HISS gives Zn on Al's site near the interface of amorphous Al2O3 on amorphous InGaZnO4 (5.0 Å into the amorphous Al2O3 from interface 1, at a site bonded to 5 O, Fermi level at the VBM of amorphous InGaZnO4, against hcp Zn and fcc Al) (remark: one site in one model; a hybrid's energy for a metal is a doubtful reference; not checked against measurements) a formation energy of the +1 charge state of 5.55 eV and a formation energy of the 0 charge state of 6.27 eV.
HISS predicts that interstitial F in amorphous Ga-Zn-O with an Ga/Zn atomic ratio of 5/1 (site where it relaxes to a fluoride ion in charge state -1, F coordinated to two Ga atoms at 1.96 and 2.03 Å, E$_{F}$ at the CBM, relative to ½F$_{2}$) (remark: a learned potential made the glass; not checked against measurements; one site in one model; includes a lasting rearrangement of the glass) has an energy required to form the defect in charge state -1 of -4.12 eV.
optB88-vdW//rev-vdW-DF2 gives SiH2Cl adsorbed on Si-terminated Mo3Si(110) precovered with 3.7 PF3 per nm² (1.35 nm² cell) (remark: the same calculation in rev-vdW-DF2 missed its lab check on clean surfaces) a formation energy w.r.t. SiH$_{4}$(g) + HCl(g) + H$_{2}$(g) of -1.51 eV and a ΔΔE_ads vs. clean surface (positive = weaker binding) of 0.42 eV.
r2SCAN predicts that C replacing Hf near the interface of an amorphous HfO$_{2}$ layer on amorphous SiO$_{2}$ (0.1 Å into the amorphous SiO2 from interface 2, at a site bonded to 7 O, Fermi level at the VBM of amorphous HfO2, against graphite and hcp Hf) (remark: one site in one model; includes a wider rearrangement of the stack; not checked against measurements) has a formation energy of the +1 charge state of 8.09 eV.
r²SCAN+rVV10//rev-vdW-DF2 gives SiH$_{3}$ adsorbed on Ni/Si-terminated NiSi(111) precovered with 1.9 (EtCp) per nm² (1.54 nm² surface supercell) (remark: the same calculation in rev-vdW-DF2 missed its lab check on clean surfaces) a formation energy with SiH$_{4}$(g) and H$_{2}$(g) as reference states of -0.95 eV.
r²SCAN+rVV10//rev-vdW-DF2 gives C2 adsorbed on (110)-oriented, Al/Ir-terminated IrAl after predeposition of 15.6 Al atoms per nm² (1.02 nm² surface supercell) (remark: the same calculation in rev-vdW-DF2 missed its lab check on clean surfaces; the surface itself rearranges) a formation energy with CH$_{4}$(g) and H$_{2}$(g) as reference states of 4.40 eV and a ΔΔE_ads vs. clean surface (positive = weaker binding) of 0.70 eV.
rev-vdW-DF2 predicts that atomic H adsorbed on Al/Co-terminated CoAl(110) precovered with 6.6 Cl per nm² (0.91 nm² cell) (remark: this method missed its lab check on clean surfaces) has an E$_{f}$ [reference species: H$_{2}$(g)] of -0.48 eV and a ΔΔE_ads vs. clean surface (positive = weaker binding) of 0.26 eV.
HSE06 predicts that an interstitial O$_{2}$ molecule in a-InGaZnO of composition In:Ga:Zn = 1:1:2 (void-adjacent site where it sits as triplet O$_{2}$ in charge state 0, neither O bonded to a metal, E$_{F}$ at the CBM, relative to O$_{2}$ gas) (remark: a learned potential made the glass; not checked against measurements, and a related check on crystals missed; without dispersion; one site in one model) has an energy required to form the defect in charge state 0 of 1.17 eV.
HISS predicts that fluorine interstitial defect in amorphous In-Ga-Zn oxide of metal composition In:Ga:Zn = 2:1:1 (site where it relaxes to a fluoride ion in charge state -1, F coordinated to two In atoms at 2.22 and 2.23 Å, E$_{F}$ at the CBM, relative to ½F$_{2}$) (remark: a learned potential made the glass; not checked against measurements; one site in one model) has an energy required to form the defect in charge state -1 of -3.77 eV.
rev-vdW-DF2 gives CH$_{2}$CH$_{2}$OH adsorbate on Rh(111) predosed with 1.3 hfac per square nanometre (1.57 nm² cell, hfac: hexafluoroacetylacetonate) (remark: this method missed its lab check on clean surfaces) a formation energy w.r.t. CH$_{4}$(g) + H$_{2}$O(g) + H$_{2}$(g) of 1.03 eV.
rev-vdW-DF2 predicts that RuCl2 adsorbed on Al/Ru-terminated RuAl(110) (remark: this method missed its lab check) has a ΔE$_{f}$ (vs. Ru(s), HCl(g), H$_{2}$(g)) of -1.30 eV.
RPBE//rev-vdW-DF2 gives NH$_{2}$ on PF$_{3}$/Mo(110) at a precoverage of 3.6 PF$_{3}$/nm² (1.12 nm² surface supercell) (remark: the same calculation in rev-vdW-DF2 missed its lab check on clean surfaces) a formation energy with NH$_{3}$(g) and H$_{2}$(g) as reference states of -0.96 eV and a ΔΔE_ads vs. clean surface (positive = weaker binding) of -0.23 eV.